First-principles data

formula	space group	system	functional	remark	formation enthalpy [eV]
ordered InP0.5As0.5	R3m	neutral As_In (next to 1 As and 3 P), 32-atom cell, from the pure elements	PBE+D3(BJ)	doubtful: it includes the strain energy of another functional's geometry	1.78
CoNiSi4	R-3m	neutral V_Co, 24-atom cell, from the pure elements	PBEsol	-	3.14
NbWS2Se2	P-6m2	neutral V_S, 24-atom cell, from the pure elements	LDA	doubtful: it includes the strain energy of another functional's geometry	4.05
PtNi2Cu2Al5	P3m1	neutral Ni_i, 30-atom cell, from the pure elements	MACE-MPA-0 (machine-learned potential)	-	-0.88
In2Ga3AlSb6	P3m1	neutral Al_In (site 1 of 2), 36-atom cell, from the pure elements	LDA	-	-0.22
Hf3Si2	P4/mbm	neutral Hf vacancy (6-fold site), 30-atom cell, Hf-rich	r2SCAN	-	4.10
A15 Cr3Si	-	neutral Cr_Si, 32-atom cell, Si-rich	LAK	doubtful: it includes the strain energy of another functional's geometry	2.65
LaAsTe	Pnma	neutral La_i, 24-atom cell, from the pure elements	PBE	doubtful: it includes the strain energy of another functional's geometry	3.33
ordered Al0.8Ga0.2N	R3m	neutral V_Ga, 40-atom cell, from the pure elements	PBEsol	-	7.53
MnZn	Pm-3m	neutral Zn_Mn, 32-atom cell, Mn-rich	SevenNet-0 (machine-learned potential)	-	-0.12
TaRu3	Pm-3m	neutral V_Ta, 32-atom cell, Ta-rich	rSCAN	doubtful: it includes the strain energy of another functional's geometry	4.65
ordered In0.4Al0.6As0.2Sb0.8	Cm	neutral Sb_Al (site 1 of 3), 30-atom cell, from the pure elements	PBE	-	1.57
CsCl-type CsH	Pm-3m	neutral Cs vacancy, 32-atom cell, Cs-rich	PBE	-	1.95
Ga6TeSe5	-	neutral Se vacancy (site 3 of 3) in a sheet, 36-atom cell, from the pure elements	MACE-MPA-0 (machine-learned potential)	-	2.72
zinc-blende ZnSe	F-43m	neutral Se vacancy, 32-atom cell, Se-rich	PBE	-	3.41
LiSbTi2S6	R3	neutral S_i, 30-atom cell, from the pure elements	LDA	doubtful: it includes the strain energy of another functional's geometry	0.11
La3LuO6	Cm	neutral V_O (site 5 of 6), 30-atom cell, from the pure elements	LDA	-	7.13
Mg3CdZn2Se6	P3m1	neutral Se vacancy (site 2 of 6), 36-atom cell, from the pure elements	optB88-vdW	doubtful: it includes the strain energy of another functional's geometry	3.59
CdMnSSe	R3m	neutral V_S, 32-atom cell, from the pure elements	PBEsol	-	2.58
SrBiS2F	-	neutral F vacancy in a sheet, 20-atom cell, from the pure elements	PBEsol	doubtful	4.80
Ge7C	P3m1	neutral C-on-Ge antisite (site 3 of 7), 32-atom cell, C-rich	rev-vdW-DF2	doubtful: it includes the strain energy of another functional's geometry	1.90
ordered Mg0.25Zn0.75O	Pm	neutral V_Zn (site 1 of 3), 32-atom cell, from the pure elements	PBEsol+D3(BJ)	doubtful: it includes the strain energy of another functional's geometry	6.39
zinc-blende GaAs	-	neutral Ga_As, 32-atom cell, As-rich	PBEsol	-	2.71
VMnB4	Pmmm	neutral v_Mn, 24-atom cell, from the pure elements	PBE	-	1.03